Simulation summary

compound  space group  case  functional  result
orthorhombic Ga10Si2O19  Cmc21  fluorine at an interstitial site  r²SCAN, against HSE06's band edges  depth of the defect's deepest level from the nearer band edge 1.50 eV; acceptor CTL w.r.t. VBM 1.50 eV
RuZn6  Fm-3m  -  DFT-r2SCAN  enthalpy of formation -0.16 eV atom⁻¹
tetragonal Ba3SrCaO(O2)4  P4/nmm  -  DFT-r2SCAN  magnetic moment per atom 0.00 μ_B/atom
orthorhombic ScCu3Al2  Cmmm  -  DFT-r2SCAN  enthalpy of formation -0.38 eV atom⁻¹
monoclinic Mo3GaSi5  C2  -  DFT-r2SCAN  mass per unit volume 6.76 g cm⁻³; decomposition energy (negative if stable) 19 meV atom⁻¹; cohesive energy of the solid 5.19 eV atom⁻¹; Fermi-level density of states 0.28 per eV per atom
tetragonal LiPr2Ni2  P4/mbm  -  DFT-r2SCAN  mass per unit volume 6.16 g cm⁻³; Fermi-level density of states 0.742 per eV per atom
ZrTc4Ge2  P42/mnm  -  DFT-PBEsol  magnetic moment per atom 0.00 μ_B/atom
orthorhombic YAu3  Pmmn  -  DFT-r2SCAN  mass per unit volume 14.22 g cm⁻³; cohesive energy of the solid 4.36 eV atom⁻¹; Fermi-level density of states 0.324 per eV per atom
rhombohedral NaHf2TaN4  R-3m  (0001) surface  DFT-r2SCAN  E_vac − E_F 2.34 eV
trigonal Na2CoN  P-3m1  -  DFT-r2SCAN  mean atomic volume 15.7 Å³/atom
rhombohedral SrMgS2  R-3m  -  the study of doping limits (r²SCAN+rVV10, against HSE06's band edges)  p-type pinning level E_pin − E_VBM -0.08 eV; upper limit of the Fermi level under n-type doping, measured down from the CBM 0.10 eV
tetragonal Cd2SnGeP4  I-4  -  DFT-r2SCAN  mean atomic volume 24.0 Å³/atom